{"formula": "InGaZnO4", "sg": "P2/m", "case": "Sn on In's site next to a vacancy of Ga, Ga and Zn ordered in rows, charge -1, spin 1/2, on the In site with 6 O at a mean 2.19 Å, about C1 symmetry, nucleus: Zn with 4 O at 1.95 to 2.01 Å, 1.98 Å from the atom with the most spin", "xc": "HSE06", "remark": "the isotropic part lacks core polarization", "isotropic hyperfine coupling constant of ⁶⁷Zn [MHz]": -17.5, "⁶⁷Zn dipolar hyperfine coupling T (A∥ = a_iso + 2T) [MHz]": -1.81}
{"formula": "wurtzite ZnO", "sg": "P63mc", "case": "C on O's site, charge 0, spin 1, about C1 symmetry, nucleus: Zn with 3 O at 1.96 to 2.01 Å and 1 C at 2.01 Å, 2.01 Å from the atom with the most spin", "xc": "DD-PBE0 on HSE06 geometries", "remark": "the isotropic part lacks core polarization", "isotropic hyperfine coupling constant of ⁶⁷Zn [MHz]": 22.9, "⁶⁷Zn dipolar hyperfine coupling T (A∥ = a_iso + 2T) [MHz]": 4.94}